First-principles data

| crystal | method | remark | energy per atom to add ML 3, referenced to strain-free bulk metal [eV] |
|---|---|---|---|
| coherent epitaxial W layer on clean c-TaN(100) | PBEsol | the same calculation in r2SCAN+rVV10 missed its lab check on wetting; a layer relaxed to another structure in this method; includes a change of the substrate itself; a soft, vacancy-free slab, unlike the real crystal; the slab's layers can slide, which moves energies by 0.2 eV | 0.10 |
| pseudomorphic Fe on Co(0001) | PBEsol | the same calculation in r2SCAN+rVV10 missed its lab check on wetting | 0.16 |
| pseudomorphic Ir on Au(110) | PBEsol | the same calculation in r2SCAN+rVV10 missed its lab check on wetting; two layers have merged into one denser, buckled layer | 0.56 |
| coherent epitaxial Nb layer on clean c-TaN(100) | r2SCAN+rVV10 | this method missed its lab check on wetting; includes a change of the substrate itself; a soft, vacancy-free slab, unlike the real crystal; the slab's layers can slide, which moves energies by 0.2 eV | -0.08 |